Computed values

alpha-molybdenum ditelluride, p-type conduction
functional: r2SCAN with spin–orbit coupling
remark: The undoped crystal's own electrons and holes change the coefficient by 10 μV/K or more up to 10¹⁹ per cm³ at 900 K, and the second set's often at heavier doping and lower temperature too. Those values, of which some even have their sign reversed, hang on the gap, and on giving electrons and holes the same relaxation time. r2SCAN usually makes a gap too narrow. HSE06 gives these bands a gap of 1.15 eV
Seebeck coefficient at 900 K (doping 1e+18 per cm³): -31 μV/K

Mg2CdO3 (P-3m1), Fe on Mg's site
functional: r2SCAN with HSE06 band edges
classical barrier to nonradiative capture (electron capture at charge +2): 0.55 eV

VTiNaF₆ (C2/c)
functional: r2SCAN with spin–orbit coupling
orbital moments (spins along [−0.73 0 1], Ti): -0.011 μB
orbital moments (spins along [−0.73 0 1], V): -0.027 μB
orbital moments (spins along [1 0 0.24], Ti): -0.012 μB
orbital moments (spins along [1 0 0.24], V): -0.025 μB

quaternary Heusler AlCoFeTi
functional: HSE06 with spin–orbit coupling
undoped conductivity over relaxation time (900 K): 0.0034 ×10¹⁸ per Ω m s

a-SiO₂/GaN(0001)
functional: r2SCAN with dielectric-dependent hybrid r2SCAN band edges
remark: a learned potential made the glass; doubtful; this method failed its lab check
hole barrier: 2.88 eV
lab value: the interface of GaN with SiO2: valence band offset 2 eV (GaN's edge is the higher, MBE film, in situ XPS/UPS)

Zr₀.₄₁Ca₀.₂₇Hf₀.₂₃Cu₀.₀₉ glass
functional: r2SCAN meta-GGA
remark: a learned potential made the glass; the density missed its lab check
Young's modulus: 39.486 GPa
mean coordination by solid-angle shells: 11.883
mean bond length by solid-angle shells: 3.303 Å

Ga₉Au₂Ca₃ (Immm), Mössbauer hyperfine parameters of 197Au
functional: r2SCAN meta-GGA
quadrupole splitting (Au): -0.77 mm/s
field gradient Vzz (Au): -7.02 ×10²¹ V/m²
field gradient's asymmetry (Au): 0.46

molybdenum disulfide (P6₃/mmc)
functional: r2SCAN with spin–orbit coupling
undoped conductivity over relaxation time (a, 600 K): 3.3e-05 ×10¹⁸ per Ω m s
undoped conductivity over relaxation time (c, 600 K): 2e-05 ×10¹⁸ per Ω m s

KMnF₃(110) deposited on GdScO₃(001)
functional: r2SCAN+rVV10
interface dipole: 0.67 eV

FeCu₃BiY₂Sr₃O₁₂ (Amm2)
functional: r2SCAN with spin–orbit coupling
orbital moments (spins along a, Fe): 0.016 μB
orbital moments (spins along b, Fe): 0.016 μB

InCu₂BSe₄ (I-4)
functional: GW (G₀W₀@r2SCAN)
calculated least direct gap: 1.73 eV
calculated band gap with spin-orbit coupling: 1.67 eV
calculated least direct gap with spin-orbit coupling: 1.67 eV

TlTi2Cl8 (P-1)
functional: r2SCAN+U+rVV10
magnetisation: 0.038 T
spin polarisation at Fermi level: 100 %

VNpBa₂O₆ (Fm-3m)
functional: r2SCAN shifted to the HSE06 gap
direct absorption at 589 nm: 12 per μm

CrAsF (C2/m)
functional: r2SCAN+rVV10
formation energy: -1.31 eV/atom

Pt₂Ni₈Si (C2/m)
functional: r2SCAN meta-GGA
field gradient Vzz (Pt): -4.19 ×10²¹ V/m²
field gradient's asymmetry (Pt): 0.97

Pt₂Ru₃ (C2/m)
functional: r2SCAN meta-GGA
field gradient Vzz (Pt): 0.71 ×10²¹ V/m²
field gradient's asymmetry (Pt): 0.36